Formula & Space group & System & Method & Calculated band gap [eV] \\
\hline
tetragonal AlCu$_2$InS$_4$ & I-42m & same cell size and shape as Cu$_2$GaAlS$_4$ & evGW@r²SCAN & 1.9 \\
rhombohedral CoMoRu$_4$ & R3 & - & HSE & 0.0 \\